Calculated properties

crystal & space group & method & remark & theoretical bandgap [eV] \\
\hline
AuAcTeO$_{6}$ & P312 & rSCAN & doubtful: a missing or small moment may come from starting with too little spin, or none & 0.00 \\
Ag2ZrSSe2 & Cmc21 & r²SCAN0 & - & 2.45 \\